Calculated properties

We ran HSE06 on r2SCAN geometries on an O atom (bonded to 1 In, 1 Ga and 2 Zn; 3.30 Å from the defect) at an O vacancy (charge 0; the missing O was bonded to 1 In, 2 Ga and 1 Zn; nearest metals Ga at 1.6 Å, In at 2.1 Å, Ga at 2.2 Å, Zn at 2.5 Å and Ga at 2.9 Å) in low-density amorphous InGaZnO4 (4.75 g/cm³) (remark: such values missed their lab check; a learned potential made the glass) and found that its ¹⁷O quadrupole coupling constant (C_Q) is 2.56 MHz.